DFT-LDA predicts that gray tin (tin) (at 3 GPa) (remark: doubtful) has a density of states within about 0.2 eV of the Fermi level of 0.047 states/eV per atom.
GGA-PBEsol gives the Fe-Co-Ni compound Fe4Co3Ni (space group P4/mmm, #123) a density of states within about 0.2 eV of the Fermi level of 0.983 states/eV per atom, a spin polarisation near the Fermi level of -69.50 % and a largest spin moment on one atom of 2.735 μB.
GGA-PBEsol gives HfTi3C2N2 (space group Pmm2) (-3% uniaxial strain along [010]) a density of states within about 0.2 eV of the Fermi level of 0.257 states/eV per atom, an energy relative to the unstrained cell of 18.78 meV/atom and a uniaxial stress, positive in tension of -20.23 GPa.
AM05 predicts that B2 CoTi (remark: doubtful) has a density of states within about 0.2 eV of the Fermi level of 1.351 states/eV per atom and a mean Fermi velocity of 3.269 10⁵ m/s.
GGA-PBEsol gives hafnium nitride (space group P6_3/mmc, #194) (+1.6% uniaxial strain along [0001], other dimensions held) a density of states within about 0.2 eV of the Fermi level of 0.287 states/eV per atom.
r²SCAN+D3(BJ) predicts that GaBNSb (space group P-6m2) (remark: doubtful) has a density of states within about 0.2 eV of the Fermi level of 0.008 states/eV per atom.
GGA-PBE gives rock-salt titanium carbide (space group Fm-3m, #225) a density of states within about 0.2 eV of the Fermi level of 0.150 states/eV per atom, a shear modulus (Hill average) of 179.4 GPa, a Young's modulus (Hill average) of 435.6 GPa, an elastic constant C11 of 519.5 GPa, an elastic constant C12 of 121.4 GPa and an elastic constant C44 of 167.3 GPa. Experimentally, it has a shear modulus of 193.1 GPa, a Young's modulus of 430 GPa (whisker), a C11 of 500 GPa (NaCl structure), a C12 of 113 GPa (cubic, single crystal, 298 K) and a C44 of 175 GPa (NaCl structure).
revPBE predicts that Si3C2Ge (space group I-4m2, #119) has a density of states within about 0.2 eV of the Fermi level of 0.196 states/eV per atom.
GGA-PBEsol gives the Re-Cr compound Re2Cr (space group P-3m1, #164) (+1.2% biaxial strain in the (10-10) plane) a density of states within about 0.2 eV of the Fermi level of 1.089 states/eV per atom, an energy relative to the unstrained cell of 6.588 meV/atom and a mean in-plane stress, positive in tension of 6.355 GPa.
TPSS gives Ni2AgCuAl2 (space group Amm2) (+3.6% biaxial strain in the (001) plane, other dimensions held) a density of states within about 0.2 eV of the Fermi level of 0.414 states/eV per atom.
GGA-PBEsol predicts that Fe2PBr (space group R-3m) (at 9 GPa) (remark: doubtful) has a density of states within about 0.2 eV of the Fermi level of 0.482 states/eV per atom and a spin polarisation near the Fermi level of -53.32 %.
r²SCAN+rVV10 predicts that copper tin zinc oxide (CuSn2ZnO4) (space group Imm2, #44) (at 3 GPa) has a density of states within about 0.2 eV of the Fermi level of 0.095 states/eV per atom, a spin polarisation near the Fermi level of -56.35 % and a largest spin moment on one atom of 0.598 μB.